Relaxed structures from a DFT study of the reaction Si(SiH3)4(g) → Si(SiH3)3* + SiH3* (dissociative adsorption; the two halves go to facing atoms of two dimer rows) at whichever two nearby dimer atoms give the lowest path (bare Si and bare Si) on clean Si(001)-2×1

They can include metastable forms and reference structures, such as a clean host or a free molecule. Learned potentials proposed many of the starting structures, and made any amorphous part.

A slab (H44Si117), relaxed in r2SCAN+rVV10 with the first 64 atoms held:
161
Lattice="15.3748 0 0 0 15.3748 0 0 0 27.5" pbc="T T F"
H 1.922 0.789 6
H 5.766 0.789 6
H 9.609 0.789 6
H 13.453 0.789 6
H 1.922 3.055 6
H 5.766 3.055 6
H 9.609 3.055 6
H 13.453 3.055 6
H 1.922 4.633 6
H 5.766 4.633 6
H 9.609 4.633 6
H 13.453 4.633 6
H 1.922 6.899 6
H 5.766 6.899 6
H 9.609 6.899 6
H 13.453 6.899 6
H 1.922 8.476 6
H 5.766 8.476 6
H 9.609 8.476 6
H 13.453 8.476 6
H 1.922 10.742 6
H 5.766 10.742 6
H 9.609 10.742 6
H 13.453 10.742 6
H 1.922 12.32 6
H 5.766 12.32 6
H 9.609 12.32 6
H 13.453 12.32 6
H 1.922 14.586 6
H 5.766 14.586 6
H 9.609 14.586 6
H 13.453 14.586 6
Si 1.922 1.922 6.968
Si 5.766 1.922 6.968
Si 9.609 1.922 6.968
Si 13.453 1.922 6.968
Si 1.922 5.766 6.968
Si 5.766 5.766 6.968
Si 9.609 5.766 6.968
Si 13.453 5.766 6.968
Si 1.922 9.609 6.968
Si 5.766 9.609 6.968
Si 9.609 9.609 6.968
Si 13.453 9.609 6.968
Si 1.922 13.453 6.968
Si 5.766 13.453 6.968
Si 9.609 13.453 6.968
Si 13.453 13.453 6.968
Si 0 1.922 8.327
Si 3.844 1.922 8.327
Si 7.687 1.922 8.327
Si 11.531 1.922 8.327
Si 0 5.766 8.327
Si 3.844 5.766 8.327
Si 7.687 5.766 8.327
Si 11.531 5.766 8.327
Si 0 9.609 8.327
Si 3.844 9.609 8.327
Si 7.687 9.609 8.327
Si 11.531 9.609 8.327
Si 0 13.453 8.327
Si 3.844 13.453 8.327
Si 7.687 13.453 8.327
Si 11.531 13.453 8.327
Si 3.866 0 9.686
Si 7.638 0.002 9.681
Si 11.556 0 9.692
Si 15.328 0 9.686
Si 3.893 3.842 9.681
Si 7.665 3.843 9.686
Si 11.578 3.844 9.686
Si 15.349 3.844 9.691
Si 3.864 7.686 9.68
Si 7.646 7.687 9.679
Si 11.56 7.689 9.684
Si 15.324 7.685 9.682
Si 3.886 11.532 9.679
Si 7.668 11.532 9.681
Si 11.583 11.533 9.682
Si 15.347 11.53 9.684
Si 1.9 7.68 10.947
Si 9.601 7.705 10.947
Si 1.931 11.513 10.947
Si 9.632 11.539 10.947
Si 9.588 0.002 10.952
Si 1.942 3.84 10.952
Si 9.625 3.855 10.959
Si 1.905 15.364 10.958
Si 5.751 0.008 11.131
Si 13.443 0.002 11.145
Si 5.781 3.836 11.131
Si 13.462 3.842 11.145
Si 5.754 7.675 11.115
Si 13.441 7.684 11.139
Si 5.778 11.544 11.115
Si 13.466 11.534 11.14
Si 1.926 1.916 12.281
Si 9.605 1.928 12.281
Si 1.946 5.763 12.27
Si 9.625 5.789 12.27
Si 1.915 9.593 12.27
Si 9.618 9.624 12.269
Si 1.906 13.43 12.27
Si 9.584 13.455 12.272
Si 5.736 5.754 12.527
Si 5.766 9.609 12.486
Si 13.453 9.609 12.541
Si 5.797 13.464 12.528
Si 5.765 1.922 12.552
Si 13.453 1.922 12.561
Si 13.41 5.765 12.552
Si 13.496 13.454 12.552
Si 7.769 5.826 13.746
Si 3.749 9.583 13.718
Si 7.784 9.637 13.715
Si 3.763 13.394 13.745
Si 0.108 1.812 13.816
Si 7.788 1.817 13.817
Si 3.743 2.028 13.817
Si 11.422 2.031 13.816
Si 3.722 5.69 13.797
Si 11.381 5.719 13.826
Si 0.081 5.789 13.758
Si 0.104 9.613 13.79
Si 11.428 9.605 13.79
Si 11.45 13.428 13.759
Si 0.149 13.501 13.826
Si 7.81 13.526 13.802
Si 2.837 0.01 14.544
Si 10.498 0.025 14.547
Si 1.034 3.817 14.546
Si 8.694 3.835 14.544
Si 0.769 7.684 14.939
Si 3.161 7.663 14.949
Si 10.763 11.533 14.94
Si 10.747 7.689 14.962
Si 8.33 7.751 14.999
Si 0.784 11.531 14.961
Si 3.201 11.471 14.999
Si 8.37 11.552 14.954
Si 10.907 3.861 15.238
Si 0.624 15.357 15.24
Si 3.251 3.858 15.252
Si 8.281 15.361 15.252
H 3.659 7.697 16.354
H 7.873 11.503 16.358
H 5.933 6.656 16.585
H 5.59 12.556 16.632
Si 6.922 7.729 16.901
Si 4.591 11.483 16.912
Si 5.717 9.582 17.766
H 7.668 7.271 18.109
H 3.825 11.921 18.116
H 2.706 8.827 18.538
H 8.478 10.891 18.764
Si 4.059 8.566 19.095
H 4.266 7.097 19.179
Si 7.163 10.529 19.353
H 6.548 11.75 19.935
H 7.393 9.544 20.442
H 4.11 9.135 20.468

A slab (H44Si117), relaxed in r2SCAN+rVV10 with the first 64 atoms held:
161
Lattice="15.3748 0 0 0 15.3748 0 0 0 27.5" pbc="T T F"
H 1.922 0.789 6
H 5.766 0.789 6
H 9.609 0.789 6
H 13.453 0.789 6
H 1.922 3.055 6
H 5.766 3.055 6
H 9.609 3.055 6
H 13.453 3.055 6
H 1.922 4.633 6
H 5.766 4.633 6
H 9.609 4.633 6
H 13.453 4.633 6
H 1.922 6.899 6
H 5.766 6.899 6
H 9.609 6.899 6
H 13.453 6.899 6
H 1.922 8.476 6
H 5.766 8.476 6
H 9.609 8.476 6
H 13.453 8.476 6
H 1.922 10.742 6
H 5.766 10.742 6
H 9.609 10.742 6
H 13.453 10.742 6
H 1.922 12.32 6
H 5.766 12.32 6
H 9.609 12.32 6
H 13.453 12.32 6
H 1.922 14.586 6
H 5.766 14.586 6
H 9.609 14.586 6
H 13.453 14.586 6
Si 1.922 1.922 6.968
Si 5.766 1.922 6.968
Si 9.609 1.922 6.968
Si 13.453 1.922 6.968
Si 1.922 5.766 6.968
Si 5.766 5.766 6.968
Si 9.609 5.766 6.968
Si 13.453 5.766 6.968
Si 1.922 9.609 6.968
Si 5.766 9.609 6.968
Si 9.609 9.609 6.968
Si 13.453 9.609 6.968
Si 1.922 13.453 6.968
Si 5.766 13.453 6.968
Si 9.609 13.453 6.968
Si 13.453 13.453 6.968
Si 0 1.922 8.327
Si 3.844 1.922 8.327
Si 7.687 1.922 8.327
Si 11.531 1.922 8.327
Si 0 5.766 8.327
Si 3.844 5.766 8.327
Si 7.687 5.766 8.327
Si 11.531 5.766 8.327
Si 0 9.609 8.327
Si 3.844 9.609 8.327
Si 7.687 9.609 8.327
Si 11.531 9.609 8.327
Si 0 13.453 8.327
Si 3.844 13.453 8.327
Si 7.687 13.453 8.327
Si 11.531 13.453 8.327
Si 3.871 0.003 9.686
Si 11.553 -0.001 9.689
Si 15.321 0.002 9.687
Si 3.897 3.842 9.673
Si 7.683 3.848 9.691
Si 11.593 3.845 9.685
Si 15.351 3.844 9.681
Si 3.849 7.683 9.69
Si 7.635 7.689 9.673
Si 11.555 7.687 9.681
Si 15.313 7.686 9.684
Si 3.89 11.533 9.678
Si 7.66 11.528 9.685
Si 11.584 11.529 9.687
Si 15.353 11.532 9.689
Si 7.641 15.372 9.678
Si 1.94 3.864 10.934
Si 9.591 7.667 10.934
Si 1.904 0.007 10.951
Si 9.588 0.002 10.951
Si 9.654 3.839 10.967
Si 1.878 7.692 10.965
Si 1.942 11.531 10.95
Si 9.626 11.524 10.951
Si 13.434 -0.001 11.145
Si 5.783 3.831 11.113
Si 13.479 3.842 11.143
Si 5.749 7.698 11.113
Si 13.427 7.689 11.143
Si 5.774 11.537 11.127
Si 13.471 11.531 11.145
Si 5.757 15.369 11.128
Si 9.602 1.912 12.284
Si 1.929 1.95 12.257
Si 1.92 5.754 12.288
Si 9.613 5.778 12.289
Si 1.928 9.619 12.28
Si 9.602 9.581 12.257
Si 9.605 13.445 12.275
Si 1.925 13.462 12.276
Si 5.828 1.913 12.525
Si 5.766 5.765 12.482
Si 13.453 5.765 12.549
Si 5.705 9.618 12.523
Si 5.766 13.453 12.541
Si 13.452 1.923 12.553
Si 13.453 9.608 12.553
Si 13.452 13.453 12.557
Si 3.794 1.978 13.732
Si 7.772 5.695 13.72
Si 3.761 5.832 13.721
Si 7.737 9.55 13.733
Si 0.119 1.842 13.8
Si 7.832 1.868 13.809
Si 11.426 2.016 13.805
Si 11.448 5.628 13.836
Si 0.085 5.902 13.835
Si 0.105 9.514 13.805
Si 3.7 9.663 13.802
Si 11.41 9.687 13.799
Si 3.75 13.342 13.806
Si 11.418 13.348 13.804
Si 0.111 13.557 13.805
Si 7.783 13.563 13.807
Si 10.523 0.003 14.532
Si 1.007 11.527 14.531
Si 8.669 11.537 14.535
Si 2.862 15.367 14.534
Si 0.876 3.887 14.628
Si 10.654 7.642 14.629
Si 8.45 3.821 14.982
Si 3.26 3.914 14.969
Si 8.27 7.612 14.969
Si 3.084 7.712 14.975
Si 0.642 0.014 15.238
Si 8.302 0.015 15.237
Si 10.872 3.816 15.249
Si 0.662 7.714 15.248
Si 3.227 11.514 15.231
Si 10.888 11.516 15.238
H 7.818 3.871 16.334
H 3.723 7.679 16.326
H 5.532 2.809 16.71
H 6.03 8.762 16.709
Si 4.559 3.914 16.948
Si 6.971 7.63 16.95
Si 5.704 5.807 17.793
H 3.739 3.523 18.131
H 7.801 8.005 18.13
H 2.69 6.556 18.525
H 8.455 4.493 18.784
Si 4.035 6.868 19.073
H 4.223 8.341 19.08
Si 7.131 4.817 19.374
H 6.519 3.57 19.9
H 7.332 5.764 20.502
H 4.094 6.37 20.473

A slab (H44Si117), relaxed in r2SCAN+rVV10 with the first 64 atoms held:
161
Lattice="15.3748 0 0 0 15.3748 0 0 0 27.5" pbc="T T F"
H 1.922 0.789 6
H 5.766 0.789 6
H 9.609 0.789 6
H 13.453 0.789 6
H 1.922 3.055 6
H 5.766 3.055 6
H 9.609 3.055 6
H 13.453 3.055 6
H 1.922 4.633 6
H 5.766 4.633 6
H 9.609 4.633 6
H 13.453 4.633 6
H 1.922 6.899 6
H 5.766 6.899 6
H 9.609 6.899 6
H 13.453 6.899 6
H 1.922 8.476 6
H 5.766 8.476 6
H 9.609 8.476 6
H 13.453 8.476 6
H 1.922 10.742 6
H 5.766 10.742 6
H 9.609 10.742 6
H 13.453 10.742 6
H 1.922 12.32 6
H 5.766 12.32 6
H 9.609 12.32 6
H 13.453 12.32 6
H 1.922 14.586 6
H 5.766 14.586 6
H 9.609 14.586 6
H 13.453 14.586 6
Si 1.922 1.922 6.968
Si 5.766 1.922 6.968
Si 9.609 1.922 6.968
Si 13.453 1.922 6.968
Si 1.922 5.766 6.968
Si 5.766 5.766 6.968
Si 9.609 5.766 6.968
Si 13.453 5.766 6.968
Si 1.922 9.609 6.968
Si 5.766 9.609 6.968
Si 9.609 9.609 6.968
Si 13.453 9.609 6.968
Si 1.922 13.453 6.968
Si 5.766 13.453 6.968
Si 9.609 13.453 6.968
Si 13.453 13.453 6.968
Si 0 1.922 8.327
Si 3.844 1.922 8.327
Si 7.687 1.922 8.327
Si 11.531 1.922 8.327
Si 0 5.766 8.327
Si 3.844 5.766 8.327
Si 7.687 5.766 8.327
Si 11.531 5.766 8.327
Si 0 9.609 8.327
Si 3.844 9.609 8.327
Si 7.687 9.609 8.327
Si 11.531 9.609 8.327
Si 0 13.453 8.327
Si 3.844 13.453 8.327
Si 7.687 13.453 8.327
Si 11.531 13.453 8.327
Si 3.866 -0.001 9.686
Si 7.638 -0.001 9.681
Si 11.557 0 9.692
Si 15.329 0 9.686
Si 3.885 3.843 9.679
Si 7.667 3.842 9.68
Si 11.582 3.842 9.682
Si 15.346 3.845 9.684
Si 3.864 7.689 9.68
Si 7.646 7.688 9.679
Si 11.56 7.686 9.683
Si 15.324 7.689 9.682
Si 3.893 11.532 9.681
Si 7.665 11.532 9.686
Si 11.577 11.531 9.687
Si 15.349 11.531 9.692
Si 9.631 3.835 10.946
Si 1.93 3.861 10.948
Si 1.9 7.695 10.946
Si 9.602 7.67 10.947
Si 1.906 0.012 10.958
Si 1.941 11.536 10.952
Si 9.625 11.519 10.959
Si 9.589 15.37 10.953
Si 5.777 3.831 11.115
Si 13.466 3.84 11.139
Si 5.754 7.7 11.115
Si 13.441 7.691 11.139
Si 5.781 11.539 11.131
Si 13.461 11.533 11.145
Si 5.751 15.367 11.131
Si 13.444 15.372 11.145
Si 1.905 1.945 12.27
Si 9.582 1.919 12.271
Si 9.616 5.75 12.268
Si 1.916 5.782 12.269
Si 1.948 9.612 12.269
Si 9.625 9.585 12.27
Si 9.605 13.445 12.282
Si 1.926 13.46 12.282
Si 5.796 1.911 12.528
Si 5.766 5.765 12.486
Si 13.454 5.766 12.541
Si 5.736 9.62 12.528
Si 13.497 1.92 12.551
Si 13.408 9.61 12.552
Si 5.766 13.453 12.551
Si 13.453 13.453 12.561
Si 3.762 1.981 13.745
Si 7.783 5.738 13.716
Si 3.749 5.792 13.718
Si 7.769 9.548 13.746
Si 7.808 1.846 13.802
Si 0.15 1.875 13.827
Si 11.451 1.944 13.757
Si 0.104 5.76 13.79
Si 11.428 5.771 13.79
Si 0.081 9.588 13.757
Si 3.723 9.686 13.798
Si 11.38 9.656 13.828
Si 3.745 13.349 13.817
Si 11.422 13.343 13.816
Si 0.108 13.563 13.817
Si 7.786 13.556 13.817
Si 8.693 11.538 14.545
Si 1.036 11.559 14.546
Si 10.496 15.348 14.547
Si 2.838 15.366 14.545
Si 10.76 3.84 14.93
Si 0.771 7.692 14.933
Si 3.162 7.712 14.95
Si 0.783 3.844 14.966
Si 8.368 3.822 14.954
Si 3.199 3.904 14.999
Si 8.331 7.624 15
Si 10.748 7.686 14.965
Si 0.624 0.018 15.24
Si 10.907 11.514 15.24
Si 8.279 0.012 15.253
Si 3.253 11.518 15.253
H 7.879 3.869 16.361
H 3.656 7.679 16.356
H 5.597 2.821 16.62
H 5.933 8.72 16.586
Si 4.596 3.89 16.908
Si 6.921 7.647 16.901
Si 5.717 5.792 17.765
H 3.836 3.446 18.113
H 7.668 8.104 18.109
H 2.703 6.532 18.535
H 8.498 4.525 18.758
Si 4.055 6.803 19.092
H 4.251 8.274 19.17
Si 7.172 4.848 19.346
H 6.582 3.604 19.903
H 7.375 5.818 20.454
H 4.109 6.241 20.467

A slab (H44Si117), relaxed in r2SCAN+rVV10 with the first 64 atoms held:
161
Lattice="15.3748 0 0 0 15.3748 0 0 0 27.5" pbc="T T F"
H 1.922 0.789 6
H 5.766 0.789 6
H 9.609 0.789 6
H 13.453 0.789 6
H 1.922 3.055 6
H 5.766 3.055 6
H 9.609 3.055 6
H 13.453 3.055 6
H 1.922 4.633 6
H 5.766 4.633 6
H 9.609 4.633 6
H 13.453 4.633 6
H 1.922 6.899 6
H 5.766 6.899 6
H 9.609 6.899 6
H 13.453 6.899 6
H 1.922 8.476 6
H 5.766 8.476 6
H 9.609 8.476 6
H 13.453 8.476 6
H 1.922 10.742 6
H 5.766 10.742 6
H 9.609 10.742 6
H 13.453 10.742 6
H 1.922 12.32 6
H 5.766 12.32 6
H 9.609 12.32 6
H 13.453 12.32 6
H 1.922 14.586 6
H 5.766 14.586 6
H 9.609 14.586 6
H 13.453 14.586 6
Si 1.922 1.922 6.968
Si 5.766 1.922 6.968
Si 9.609 1.922 6.968
Si 13.453 1.922 6.968
Si 1.922 5.766 6.968
Si 5.766 5.766 6.968
Si 9.609 5.766 6.968
Si 13.453 5.766 6.968
Si 1.922 9.609 6.968
Si 5.766 9.609 6.968
Si 9.609 9.609 6.968
Si 13.453 9.609 6.968
Si 1.922 13.453 6.968
Si 5.766 13.453 6.968
Si 9.609 13.453 6.968
Si 13.453 13.453 6.968
Si 0 1.922 8.327
Si 3.844 1.922 8.327
Si 7.687 1.922 8.327
Si 11.531 1.922 8.327
Si 0 5.766 8.327
Si 3.844 5.766 8.327
Si 7.687 5.766 8.327
Si 11.531 5.766 8.327
Si 0 9.609 8.327
Si 3.844 9.609 8.327
Si 7.687 9.609 8.327
Si 11.531 9.609 8.327
Si 0 13.453 8.327
Si 3.844 13.453 8.327
Si 7.687 13.453 8.327
Si 11.531 13.453 8.327
Si 3.866 0.005 9.694
Si 15.31 0.004 9.689
Si 3.906 3.843 9.678
Si 7.676 3.848 9.676
Si 11.582 3.844 9.68
Si 15.337 3.841 9.684
Si 3.872 7.684 9.694
Si 7.643 7.689 9.682
Si 11.541 7.689 9.687
Si 15.311 7.685 9.686
Si 3.902 11.529 9.68
Si 7.666 11.529 9.676
Si 11.581 11.53 9.682
Si 15.344 11.53 9.689
Si 7.659 15.373 9.683
Si 11.553 15.373 9.681
Si 1.941 3.838 10.922
Si 9.63 3.865 10.941
Si 1.895 7.691 10.95
Si 1.946 11.53 10.937
Si 9.621 11.534 10.94
Si 1.891 0.008 10.957
Si 9.606 0.019 10.964
Si 9.585 7.682 10.964
Si 5.795 3.849 11.125
Si 13.462 3.836 11.146
Si 5.762 7.689 11.139
Si 13.421 7.684 11.138
Si 5.789 11.519 11.13
Si 13.465 11.532 11.146
Si 5.768 15.365 11.121
Si 13.423 15.37 11.144
Si 1.926 1.951 12.286
Si 9.67 1.953 12.263
Si 1.919 5.746 12.256
Si 9.611 5.769 12.29
Si 1.927 9.613 12.281
Si 9.615 9.618 12.269
Si 1.923 13.449 12.265
Si 9.667 13.454 12.265
Si 5.826 1.912 12.511
Si 5.847 5.765 12.538
Si 13.408 5.763 12.542
Si 13.437 9.603 12.547
Si 5.763 13.444 12.527
Si 13.388 1.915 12.555
Si 5.79 9.61 12.555
Si 13.419 13.449 12.557
Si 3.796 1.925 13.742
Si 3.793 5.732 13.723
Si 0.052 1.778 13.785
Si 7.841 2.002 13.762
Si 11.385 1.983 13.849
Si 11.415 5.609 13.84
Si 7.853 5.792 13.825
Si 0.076 5.863 13.774
Si 0.094 9.505 13.8
Si 7.809 9.481 13.824
Si 3.761 9.731 13.808
Si 11.417 9.694 13.806
Si 3.732 13.336 13.775
Si 7.79 13.435 13.772
Si 11.401 13.432 13.837
Si 0.09 13.541 13.774
Si 8.802 0.02 14.522
Si 10.544 7.65 14.527
Si 2.853 7.712 14.528
Si 0.989 11.53 14.529
Si 8.771 11.47 14.545
Si 0.807 3.81 14.568
Si 2.921 15.337 14.699
Si 3.168 3.83 14.973
Si 8.535 3.87 15.021
Si 10.995 0.009 15.14
Si 0.634 7.672 15.23
Si 8.322 7.651 15.235
Si 10.975 11.541 15.241
Si 0.594 15.348 15.244
Si 10.954 3.81 15.329
Si 3.216 11.543 15.257
H 7.809 3.832 16.332
H 3.754 15.293 16.262
H 7.262 1.063 16.723
Si 3.943 4.046 17.183
H 5.072 5.017 17.162
Si 3.564 0.176 17.798
H 2.101 0.172 18.014
H 2.857 4.63 18.02
Si 6.957 1.474 18.119
Si 4.715 2.129 18.312
H 4.193 14.336 18.373
H 7.889 2.534 18.563
H 7.092 0.284 19
Si 4.255 2.434 20.591
H 2.805 2.688 20.778
H 5.026 3.597 21.097
H 4.642 1.22 21.354

A slab (H44Si117), relaxed in r2SCAN+rVV10 with the first 64 atoms held:
161
Lattice="15.3748 0 0 0 15.3748 0 0 0 27.5" pbc="T T F"
H 1.922 0.789 6
H 5.766 0.789 6
H 9.609 0.789 6
H 13.453 0.789 6
H 1.922 3.055 6
H 5.766 3.055 6
H 9.609 3.055 6
H 13.453 3.055 6
H 1.922 4.633 6
H 5.766 4.633 6
H 9.609 4.633 6
H 13.453 4.633 6
H 1.922 6.899 6
H 5.766 6.899 6
H 9.609 6.899 6
H 13.453 6.899 6
H 1.922 8.476 6
H 5.766 8.476 6
H 9.609 8.476 6
H 13.453 8.476 6
H 1.922 10.742 6
H 5.766 10.742 6
H 9.609 10.742 6
H 13.453 10.742 6
H 1.922 12.32 6
H 5.766 12.32 6
H 9.609 12.32 6
H 13.453 12.32 6
H 1.922 14.586 6
H 5.766 14.586 6
H 9.609 14.586 6
H 13.453 14.586 6
Si 1.922 1.922 6.968
Si 5.766 1.922 6.968
Si 9.609 1.922 6.968
Si 13.453 1.922 6.968
Si 1.922 5.766 6.968
Si 5.766 5.766 6.968
Si 9.609 5.766 6.968
Si 13.453 5.766 6.968
Si 1.922 9.609 6.968
Si 5.766 9.609 6.968
Si 9.609 9.609 6.968
Si 13.453 9.609 6.968
Si 1.922 13.453 6.968
Si 5.766 13.453 6.968
Si 9.609 13.453 6.968
Si 13.453 13.453 6.968
Si 0 1.922 8.327
Si 3.844 1.922 8.327
Si 7.687 1.922 8.327
Si 11.531 1.922 8.327
Si 0 5.766 8.327
Si 3.844 5.766 8.327
Si 7.687 5.766 8.327
Si 11.531 5.766 8.327
Si 0 9.609 8.327
Si 3.844 9.609 8.327
Si 7.687 9.609 8.327
Si 11.531 9.609 8.327
Si 0 13.453 8.327
Si 3.844 13.453 8.327
Si 7.687 13.453 8.327
Si 11.531 13.453 8.327
Si 3.87 0 9.691
Si 7.636 0.001 9.691
Si 11.546 0.005 9.69
Si 15.316 0.004 9.683
Si 3.891 3.84 9.674
Si 7.671 3.838 9.678
Si 11.595 3.842 9.684
Si 15.346 3.841 9.688
Si 3.865 7.69 9.683
Si 7.642 7.691 9.679
Si 11.574 7.689 9.671
Si 15.319 7.687 9.678
Si 3.896 11.531 9.682
Si 7.659 11.531 9.683
Si 11.575 11.527 9.695
Si 15.351 11.53 9.69
Si 1.896 0.001 10.943
Si 1.938 3.84 10.939
Si 9.637 3.831 10.935
Si 1.895 7.688 10.937
Si 9.615 7.692 10.916
Si 1.943 11.528 10.948
Si 9.588 0.011 10.968
Si 9.612 11.521 10.961
Si 13.427 0.017 11.141
Si 5.781 3.825 11.111
Si 5.75 7.701 11.127
Si 13.441 7.678 11.14
Si 5.78 11.54 11.137
Si 13.475 3.852 11.159
Si 13.467 11.523 11.15
Si 5.75 15.368 11.155
Si 9.664 5.768 12.203
Si 1.918 1.922 12.271
Si 9.603 1.938 12.307
Si 1.908 5.761 12.254
Si 1.922 9.605 12.27
Si 9.586 9.587 12.272
Si 9.545 13.45 12.276
Si 1.92 13.455 12.269
Si 5.743 5.754 12.483
Si 5.769 9.62 12.543
Si 13.469 13.463 12.534
Si 5.762 1.927 12.552
Si 13.44 1.93 12.574
Si 13.451 5.775 12.575
Si 13.475 9.593 12.556
Si 5.78 13.446 12.57
Si 7.808 5.781 13.63
Si 3.728 5.655 13.737
Si 0.108 1.824 13.813
Si 7.78 1.843 13.825
Si 3.737 2.034 13.803
Si 11.385 5.697 13.781
Si 0.121 5.89 13.824
Si 0.128 9.472 13.829
Si 11.424 9.551 13.783
Si 3.736 9.712 13.773
Si 7.798 9.664 13.795
Si 3.74 13.348 13.799
Si 7.802 13.451 13.844
Si 11.432 13.48 13.772
Si 0.11 13.562 13.808
Si 11.415 2.074 13.857
Si 2.863 0.002 14.543
Si 10.445 0.075 14.546
Si 1.001 3.857 14.538
Si 0.985 11.521 14.526
Si 10.43 11.522 14.546
Si 8.633 3.86 14.681
Si 2.974 7.676 14.651
Si 8.364 7.662 14.921
Si 10.782 7.631 15.004
Si 3.238 3.869 15.239
Si 3.206 11.524 15.232
Si 8.229 11.532 15.207
Si 8.238 15.355 15.218
Si 0.637 0.004 15.261
Si 10.933 3.91 15.303
Si 0.669 7.677 15.332
H 4.091 7.365 16.149
H 7.689 4.121 16.265
H 5.013 9.451 16.932
Si 7.313 7.257 16.983
H 12.985 6.788 17.1
Si 11.695 7.522 17.16
Si 5.089 7.988 17.159
Si 7.478 4.984 17.547
H 11.932 8.881 17.711
H 6.243 4.406 18.133
H 10.772 6.798 18.077
H 9.333 9.336 18.305
H 8.66 4.667 18.38
H 4.516 7.641 18.484
Si 8.186 8.524 18.775
H 7.121 9.433 19.274
H 8.614 7.638 19.886

A slab (H44Si117), relaxed in r2SCAN+rVV10 with the first 64 atoms held:
161
Lattice="15.3748 0 0 0 15.3748 0 0 0 27.5" pbc="T T F"
H 1.922 0.789 6
H 5.766 0.789 6
H 9.609 0.789 6
H 13.453 0.789 6
H 1.922 3.055 6
H 5.766 3.055 6
H 9.609 3.055 6
H 13.453 3.055 6
H 1.922 4.633 6
H 5.766 4.633 6
H 9.609 4.633 6
H 13.453 4.633 6
H 1.922 6.899 6
H 5.766 6.899 6
H 9.609 6.899 6
H 13.453 6.899 6
H 1.922 8.476 6
H 5.766 8.476 6
H 9.609 8.476 6
H 13.453 8.476 6
H 1.922 10.742 6
H 5.766 10.742 6
H 9.609 10.742 6
H 13.453 10.742 6
H 1.922 12.32 6
H 5.766 12.32 6
H 9.609 12.32 6
H 13.453 12.32 6
H 1.922 14.586 6
H 5.766 14.586 6
H 9.609 14.586 6
H 13.453 14.586 6
Si 1.922 1.922 6.968
Si 5.766 1.922 6.968
Si 9.609 1.922 6.968
Si 13.453 1.922 6.968
Si 1.922 5.766 6.968
Si 5.766 5.766 6.968
Si 9.609 5.766 6.968
Si 13.453 5.766 6.968
Si 1.922 9.609 6.968
Si 5.766 9.609 6.968
Si 9.609 9.609 6.968
Si 13.453 9.609 6.968
Si 1.922 13.453 6.968
Si 5.766 13.453 6.968
Si 9.609 13.453 6.968
Si 13.453 13.453 6.968
Si 0 1.922 8.327
Si 3.844 1.922 8.327
Si 7.687 1.922 8.327
Si 11.531 1.922 8.327
Si 0 5.766 8.327
Si 3.844 5.766 8.327
Si 7.687 5.766 8.327
Si 11.531 5.766 8.327
Si 0 9.609 8.327
Si 3.844 9.609 8.327
Si 7.687 9.609 8.327
Si 11.531 9.609 8.327
Si 0 13.453 8.327
Si 3.844 13.453 8.327
Si 7.687 13.453 8.327
Si 11.531 13.453 8.327
Si 3.87 0 9.691
Si 7.636 0.001 9.692
Si 11.547 0.005 9.69
Si 15.317 0.004 9.683
Si 3.891 3.84 9.674
Si 7.67 3.838 9.678
Si 11.595 3.842 9.684
Si 15.345 3.841 9.687
Si 3.865 7.69 9.682
Si 7.642 7.691 9.679
Si 11.574 7.689 9.671
Si 15.319 7.688 9.678
Si 3.896 11.531 9.681
Si 7.659 11.531 9.683
Si 11.575 11.527 9.695
Si 15.352 11.53 9.69
Si 1.897 0 10.944
Si 1.938 3.838 10.937
Si 9.636 3.832 10.934
Si 1.895 7.687 10.937
Si 9.615 7.693 10.916
Si 1.944 11.527 10.949
Si 9.588 0.013 10.968
Si 9.613 11.524 10.961
Si 13.428 0.017 11.141
Si 5.781 3.825 11.11
Si 5.751 7.701 11.127
Si 13.441 7.678 11.141
Si 5.78 11.541 11.136
Si 13.474 3.852 11.16
Si 13.468 11.523 11.15
Si 5.75 15.369 11.155
Si 9.663 5.769 12.204
Si 1.92 1.921 12.271
Si 9.605 1.939 12.307
Si 1.907 5.759 12.252
Si 1.924 9.603 12.272
Si 9.588 9.589 12.27
Si 1.922 13.453 12.27
Si 9.548 13.452 12.277
Si 5.743 5.753 12.482
Si 5.769 9.621 12.541
Si 13.471 13.462 12.534
Si 5.763 1.928 12.552
Si 13.44 1.93 12.574
Si 13.45 5.775 12.576
Si 13.477 9.593 12.558
Si 5.781 13.447 12.569
Si 7.806 5.783 13.632
Si 3.726 5.652 13.733
Si 0.108 1.824 13.813
Si 7.782 1.842 13.825
Si 3.739 2.035 13.805
Si 11.384 5.697 13.783
Si 0.121 5.889 13.823
Si 0.13 9.471 13.83
Si 11.424 9.55 13.783
Si 3.738 9.711 13.776
Si 7.8 9.671 13.79
Si 3.742 13.347 13.8
Si 7.804 13.458 13.842
Si 11.434 13.479 13.771
Si 0.112 13.56 13.808
Si 11.416 2.075 13.856
Si 2.863 0.002 14.542
Si 10.445 0.075 14.545
Si 1.003 3.856 14.537
Si 0.99 11.519 14.528
Si 10.43 11.522 14.543
Si 8.633 3.861 14.683
Si 2.974 7.673 14.65
Si 8.357 7.669 14.919
Si 10.776 7.632 15.004
Si 3.239 3.871 15.243
Si 3.211 11.524 15.239
Si 8.229 11.536 15.203
Si 8.24 15.357 15.224
Si 0.638 0.003 15.261
Si 10.934 3.909 15.307
Si 0.67 7.676 15.333
H 4.074 7.337 16.145
H 7.674 4.132 16.278
Si 7.301 7.269 16.979
H 4.958 9.42 16.983
H 12.989 6.824 17.108
Si 11.69 7.543 17.161
Si 5.062 7.952 17.17
Si 7.524 5.007 17.559
H 11.911 8.91 17.701
H 10.777 6.815 18.084
H 6.331 4.425 18.226
H 8.754 4.72 18.333
H 9.333 9.347 18.293
H 4.49 7.562 18.484
Si 8.156 8.573 18.753
H 7.097 9.518 19.197
H 8.534 7.71 19.901
